First-principles data

1. amorphous HfO2 (6.7 OH per nm²) after chemisorption of (ethylcyclopentadienyl)(dimethylpentadienyl)ruthenium as O-Ru(EtCp)* at O-H* sites with release of Hdmpd, H2 adsorbed, 1.19 nm² cell: r2SCAN+rVV10 (remark: not checked against measurements; one patch of a glass that a learned potential made; the reference surface relaxed to a lower form) molecular adsorption energy (negative if bound) -0.24 eV
2. a-SiO2 (4.1 OH/nm²), reaction C4H11O2Si* + H2O → C4H12O3Si + H* at a full inhibitor layer of butyltrihydroxysilane (bound by Si(nBu)(OH)3 + H* → SiC4H11O2* + H2O; 2.8 per nm²), 1.45 nm² cell: r2SCAN+rVV10 (remark: one patch of a glass that a learned potential made; the slab has a lower form) Si-O distance at the transition state (a bond that the reaction forms) 1.80 Å, H-O distance at the transition state (a bond that the reaction forms) 1.53 Å, O-H distance at the transition state (a bond that the reaction breaks) 1.02 Å, Si-O distance at the transition state (a bond that the reaction breaks) 2.15 Å, lower bound on the transition state's imaginary frequency 183 cm-1, zero-point correction to the transition-state energy (relative to the separated reactants) 0.08 eV
3. clean ruthenium (10-10) surface, reaction Hf(NMe2)4 → Hf(NMe2)3* + NMe2* (Hf(NMe2)4 = tetrakis(dimethylamido)hafnium), 0.92 nm² cell: r2SCAN+rVV10 (remark: crowded by its periodic images; r2SCAN+rVV10's magnetism here may be an artefact) Hf-N distance at the transition state (a bond that the reaction breaks) 3.43 Å, lower bound on the transition state's imaginary frequency 98 cm-1
4. a-Al2O3 (7.2 OH/nm²), reaction O-H* + MoO2(acac)2 → O-MoO2(acac)* + Hacac (MoO2(acac)2 = bis(acetylacetonato)dioxomolybdenum) at a full inhibitor layer of acetylacetone (enol) (bound by Hacac + OH* → C5H7O2* + H2O; 3.6 per nm²), 1.11 nm² cell, gas at 10 Pa: transition-state theory on rev-vdW-DF2//r2SCAN+rVV10 (remark: not checked against measurements; crowded by its periodic images; one patch of a glass that a learned potential made; the slab has a lower form; with estimated vibrations) Arrhenius activation energy of the reaction from the adsorbed state (250 °C) 2.55 eV, log10 of the rate constant of the reaction from the adsorbed state in s⁻¹ (250 °C) -14.4
5. Si(100)-(2×1), with one H on each dimer atom, carrying the product of Mo(cht)(CO)3 → Mo(cht)(CO)2* + CO, H2 adsorbed, 1.18 nm² cell: rev-vdW-DF2//r2SCAN+rVV10 (remark: not checked against measurements) molecular adsorption energy (negative if bound) -0.06 eV
6. a-Si3N4 with 4.3 NH2/nm² and 4.3 NH/nm², reaction N-H* + HfCp(NMe2)3 → N-Hf(NMe2)3* + CpH (HfCp(NMe2)3 = (cyclopentadienyl)tris(dimethylamido)hafnium), 1.16 nm² cell: rev-vdW-DF2//r2SCAN+rVV10 (remark: r2SCAN+rVV10 missed its lab check on barriers; crowded by its periodic images; its edge-sharing tetrahedra may be unusually reactive; one patch of a glass that a learned potential made; the slab has a lower form) transition-state energy (relative to the separated reactants) 0.31 eV
7. a-TiO2 (4.1 OH/nm²), reaction O-H* + Ru(dmpd)2 → O-Ru(dmpd)* + Hdmpd (Ru(dmpd)2 = bis(2,4-dimethylpentadienyl)ruthenium), 1.46 nm² cell: rev-vdW-DF2//r2SCAN+rVV10 (remark: not checked against measurements; one patch of a glass that a learned potential made) reaction energy (from the separated reactants to the separated products, with the surface annealed) 0.34 eV
8. clean TiN(100), reaction Hf(MeCp)2Me2 → Hf(MeCp)Me2* + MeCp* (Hf(MeCp)2Me2 = dimethylbis(methylcyclopentadienyl)hafnium), 1.78 nm² cell, gas at 10 Pa: transition-state theory on r2SCAN+rVV10 (remark: this method missed its lab check on sticking probabilities; with estimated vibrations) log10 of the prefactor of the reaction from the adsorbed state in s⁻¹ (250 °C) 12.3, log10 of the rate constant of the reaction from the adsorbed state in s⁻¹ (250 °C) -1.2
9. clean copper (110) surface, reaction Ru(tmm)(CO)3 → Ru(CO)3* + tmm* (Ru(tmm)(CO)3 = tricarbonyl(trimethylenemethane)ruthenium) at a full inhibitor layer of aniline (bound by aniline → C6H6N* + ½ H2; 3.7 per nm²), 1.08 nm² cell, gas at 10 Pa: transition-state theory on rev-vdW-DF2//r2SCAN+rVV10 (remark: not checked against measurements; a surface atom is drawn up, over an unknown barrier; from a constrained structure, not a true saddle; the final products' energy is unknown; with estimated vibrations) log10 of the net rate per site in s⁻¹, ignoring competing reactions (150 °C) -47.2, log10 of the net rate per site in s⁻¹, ignoring competing reactions (250 °C) -38.4, log10 of the net rate per site in s⁻¹, ignoring competing reactions (350 °C) -32.4
10. clean tungsten (110) surface, reaction Hf(MeCp)2Me2 → C14H19Hf* + H* (by C-H scission; Hf(MeCp)2Me2 = dimethylbis(methylcyclopentadienyl)hafnium) at a full inhibitor layer of acetylacetone (enol) (bound by Hacac → C5H7O2* + ½ H2; 2.7 per nm²), 1.48 nm² cell, gas at 10 Pa: transition-state theory on rev-vdW-DF2//r2SCAN+rVV10 (remark: not checked against measurements; with estimated vibrations) Arrhenius activation energy of the reaction from the adsorbed state (250 °C) 1.76 eV, log10 of the rate constant of the reaction from the adsorbed state in s⁻¹ (250 °C) -5.6, log10 of the reaction probability per collision (250 °C) -19.4